Calculated properties

Q: What does LAK on r2SCAN geometries give for an In atom (bonded to 5 O; 3.43 Å from the defect) at an O vacancy holding one H (charge +1; as H on metal; the missing O was bonded to 4 In; nearest metals In at 2.0 Å, In at 2.4 Å, In at 2.4 Å, In at 2.9 Å and In at 3.4 Å) in amorphous oxide of In and Zn in the atomic ratio 5:1 (remark: such values missed their lab check, which had only other elements; a learned potential made the glass)?
A: The C_Q (e²qQ/h) of ¹¹⁵In is 192 MHz.

Task: estimate the HSE06 on r2SCAN geometries result for an In atom (bonded to 5 O; 2.86 Å from the defect) at interstitial H (charge -1; as H on metal; nearest metals In at 1.8 Å, Zn at 2.7 Å, In at 2.9 Å, In at 3.3 Å and Ga at 3.3 Å) in amorphous In-Ga-Zn oxide (In:Ga:Zn = 10:1:1) (remark: such values missed their lab check, which had only other elements; a learned potential made the glass; the structure isn't a minimum in HSE06; usually not the lowest form at this charge).
Answer: C_Q (e²qQ/h) of ¹¹⁵In -200 MHz

Task: estimate the r²SCAN result for an In atom (neighbours O at 2.05, 2.07, 2.09 and 2.11 Å; nearest metal Zn at 2.83 Å; 2.69 Å from the defect) at interstitial H (charge +1; as a hydroxyl; nearest metals Ga at 2.3 Å, In at 2.6 Å, In at 2.7 Å, In at 2.9 Å and In at 2.9 Å) in amorphous In-Ga-Zn oxide (In:Ga:Zn = 2:3:1) (remark: such values missed their lab check, which had only other elements; a learned potential made the glass).
Answer: C_Q (e²qQ/h) of ¹¹⁵In -221 MHz and quadrupole asymmetry parameter η 0.55

Q: What does HSE06 on r2SCAN geometries give for an In atom (bonded to 5 O; 3.78 Å from the defect) at an O vacancy with one H 2.6 Å away (charge -1; as H on metal; the missing O was bonded to 1 In, 1 Ga and 1 Zn; the metals nearest to the vacant site are In at 1.5 Å, Ga at 1.6 Å, Ga at 2.6 Å, Ga at 3.5 Å and Ga at 3.6 Å) in InGaZnO4 (amorphous) (remark: such values missed their lab check, which had only other elements; a learned potential made the glass; the structure isn't a minimum in HSE06; metals trap two of the electrons, and in HSE06 such forms are almost never as stable as charge +1)?
A: The C_Q (e²qQ/h) of ¹¹⁵In is 263 MHz.